Calculated properties

[r²SCAN+rVV10] a free-standing (101) film of 5 cation layers cut from tetragonal (P42/nmc) ZrO2, indexed on a 3.6 × 3.6 × 5.2 Å cell, with 4 × (O replaced by NH) on each face per 45 Å² cell (remark: not checked against measurements; sensitive to the arrangement of H): mean bond length of N bound to 4 cations (at the face with the higher vacuum level) = 2.13 Å, mean Bader charge of N bound to 4 cations (at the face with the higher vacuum level) = -1.66 e, mean bond length of NH2 bound to 2 cations (at the face with the higher vacuum level) = 2.34 Å, mean Bader charge of NH2 bound to 2 cations (at the face with the higher vacuum level) = -0.66 e, mean bond length of O bound to 3 cations (at the face with the higher vacuum level) = 2.16 Å, mean Bader charge of O bound to 3 cations (at the face with the higher vacuum level) = -1.35 e
[r²SCAN+rVV10] aminated monoclinic HfO2(001) (bridging NH2: 3.8 nm⁻², bridging OH: 3.8 nm⁻²), C atom (bonded to 2 H, O and C) of intact adsorbed EtOH, at a coverage of 0.95/nm² (remark: the surface is metastable, as it has a lower form): shortest bond length C-H = 1.09 Å, longest bond length C-H = 1.10 Å, bond length C-O = 1.43 Å, bond length C-C = 1.51 Å, height above the adsorbate-free surface's top heavy atom = 2.1 Å